[HSE06 hybrid DFT] PbZn4SSe4 (R3m): calculated band gap = 0.00 eV
[evGW@r²SCAN] orthorhombic HMnOCl (Cmc2_1): calculated band gap = 6.02 eV
[DFT-LDA] orthorhombic Sc2MnNi3 (Cmmm): calculated band gap = 0.00 eV
[HSE12s] trigonal InAl3AsSb3 (P3m1): calculated band gap = 0.94 eV
[r2SCAN meta-GGA] tetragonal BaAlTe2F (P4/mmm): calculated band gap = 0.00 eV
[r2SCAN meta-GGA] Ti3Pt2NiSi3 (P3m1), +2% uniaxial strain along [11-20]: calculated band gap = 0.95 eV
[HSE06 hybrid DFT] cubic LiCu3 (Pm-3m): calculated band gap = 0.00 eV
[HSE06 hybrid DFT] rhombohedral In6WO12 (R-3), on the lattice of Tl6WO12: calculated band gap = 2.62 eV